DFT results

Compound  Symmetry  Case  measured  Method  Computed VBM–CBM gap [eV]
cubic Li2CuIn  F-43m  on the lattice of Li2AgIn  -  DFT-LDA  0.00
tetragonal Ba2PbSi2O7  I4/mmm  at 10 GPa  -  HSE06 hybrid DFT  3.65
orthorhombic FeCo  Pnma  -  FeCo (phase not stated): band gap = 0 eV (metallic, no gap)  HISS  0.00
NbWC2  Pmm2  +3% uniaxial strain along [100]  -  BEEF-vdW  0.00
monoclinic Pb5H10N2Te2  C2/c  at 6 GPa  -  HSE06 hybrid DFT  1.04
monoclinic CsAlS2  C2/c  -2.25% uniaxial strain along [010]  -  GW (G0W0@HSE06)  5.71
cubic TiV4Cr  F-43m  -  -  HSEsol  0.00
hexagonal HfSSe  P63mc  -  -  rev-vdW-DF2  0.64
tetragonal CoAlSn  I4mm  -  -  LDA+SOC  0.00
α-Zn2V2O7  C2/c  on the lattice of Ni2V2O7  -  HSE06 hybrid DFT  3.99
tetragonal CuAl3As2S2  P-4m2  -  -  HSE06 hybrid DFT  2.32
orthorhombic CO2  Pnma  -  -  HSE06+D3  8.37